Formula	Symmetry	Theory	Result
La3InO6	Cmc21	GW (G0W0 from r2SCAN)	calculated lowest direct bandgap 4.78 eV; quasiparticle renormalization factor Z at the VBM 0.76; CBM quasiparticle weight Z 0.82; calculated band gap with SOC 4.65 eV; calculated lowest direct bandgap including spin-orbit interaction 4.78 eV
Sr2SiO4	Fddd	HSE06	calculated lowest direct bandgap 5.93 eV; calculated band gap with SOC 5.67 eV